At the DFT (r2SCAN) level, a slab cut parallel to the (110) plane of MgMnAu2 (about 9 Å thick) shows a net magnetic moment μ of 1.12 μB/atom.

At the hybrid DFT (HSE06) level, Rb2LiCrI6 [P-3m1] shows a net magnetic moment μ of 0.30 μB/atom.

According to DFT-LDA, a slab cut parallel to the (001) plane of Pb2RuBiO6 (about 8 Å thick (on the ordered crystal's own axes), with Ba for the outermost Pb) has a net magnetic moment μ of 0.28 μB/atom.

At the HSE03 level, a (100)-oriented RuCoNi surface [I4mm] (10.2 Å film) (remark: doubtful) shows a net magnetic moment μ of 1.52 μB/atom.

At the DFT (PBEsol) level, the (001) surface of UCrO4 [P21/c] (5.3 Å film) shows a net magnetic moment μ of 0.67 μB/atom.

At the HISS level, a (11-20)-oriented CsFeGaF6 surface [P312] (5.4 Å film) shows a net magnetic moment μ of 0.44 μB/atom.

According to DFT (r2SCAN), a (110)-oriented TaMn2Ge surface [Fm-3m] (10.4 Å film) has a net magnetic moment μ of 1.38 μB/atom.

At the DFT-LDA level, K2FeRuO6 [R3m] shows a net magnetic moment μ of 0.12 μB/atom.

At the LDA (VWN) level, MnAu4Ag [P4/mmm] (remark: not the ground state) shows a net magnetic moment μ of 0.70 μB/atom.

At the DFT-LDA level, NiCo2Ge2 [P-6m2] (remark: not the ground state) shows a net magnetic moment μ of 0.23 μB/atom.

According to DFT (PBEsol), the (100) surface of CaFeSn3 [I4mm] (7.1 Å film) (remark: doubtful: the cells may differ in a second way, such as a distortion that only some of them made, so their differences needn't come from the stated change) has a net magnetic moment μ of 0.40 μB/atom.

At the r2SCAN+rVV10 level, a (001)-oriented MnTiF6 surface [Fm-3m] (7.9 Å film) shows a net magnetic moment μ of 0.62 μB/atom.

At the DFT (PBEsol) level, the (11-20) surface of KPrO2 [R-3m] (3.6 Å film) shows a net magnetic moment μ of 0.49 μB/atom.

At the PBEsol+SOC level, Rh4Co [C2/m] shows a net magnetic moment μ of 0.36 μB/atom.

At the DFT (PBEsol) level, the (111) surface of L12 Mn3Sb [Pm-3m] (6.5 Å film) shows a net magnetic moment μ of 1.43 μB/atom.

At the DFT (PBEsol) level, a (11-20)-oriented CoPt3 surface [R-3m] (8.2 Å film) shows a net magnetic moment μ of 0.73 μB/atom.

At the LDA+U level, FePd2O6 [P-31m] shows a net magnetic moment μ of 0.22 μB/atom.

At the DFT (r2SCAN) level, the (110) surface of MnFe4Ni5 [P4/m] (7.8 Å film) shows a net magnetic moment μ of 1.96 μB/atom.

At the DFT (PBEsol) level, a (110)-oriented Ta2MnFe surface [Fm-3m] (4.3 Å film) shows a net magnetic moment μ of 0.00 μB/atom.

According to SCAN+rVV10, the (001) surface of CrSi [P4/nmm] (10.3 Å film) has a net magnetic moment μ of 0.70 μB/atom.

At the hybrid DFT (HSE06) level, MnCo2Se6 [C2/m] shows a net magnetic moment μ of 0.29 μB/atom.

According to HSE12s, a (0001)-oriented Ti3In2 surface [R-3m] (4.9 Å film) has a net magnetic moment μ of 0.75 μB/atom.

At the HSEsol level, the (001) surface of cotunnite-type MnF2 [Pnma] (6.9 Å film) (remark: not the ground state) shows a net magnetic moment μ of 1.67 μB/atom.

At the DFT (r2SCAN) level, CuMn2GeO6 [R3] shows a net magnetic moment μ of 0.70 μB/atom.

At the DFT (r2SCAN) level, a (010)-oriented V2Pt3Pd surface [Cmmm] (11.4 Å film) shows a net magnetic moment μ of 0.66 μB/atom.

At the DFT (PBEsol) level, a slab cut parallel to the (101) plane of VCu2 (about 10 Å thick ({331} on the underlying cubic axes), with Ag for the outermost Cu) shows a net magnetic moment μ of 0.09 μB/atom.

At the hybrid DFT (HSE06) level, a (110)-oriented HfMoO4 surface [I41/amd] (5.3 Å film) (remark: doubtful: two programs disagree under PBEsol) shows a net magnetic moment μ of 0.33 μB/atom.

According to r2SCAN+rVV10, the (100) surface of CoPt3Ni2 [C2/m] (12.9 Å film) has a net magnetic moment μ of 0.84 μB/atom.

According to LDA (VWN), MnFe4 [R-3m] has a net magnetic moment μ of 1.80 μB/atom.

At the mBEEF level, RhPtNi2 [P4mm] shows a net magnetic moment μ of 0.69 μB/atom.

According to BEEF-vdW, the (0001) surface of Fe2Ni7 [P-31m] (12.0 Å film) has a net magnetic moment μ of 1.11 μB/atom.

According to mBEEF, Ti6AlGaC [F-43m] has a net magnetic moment μ of 0.26 μB/atom.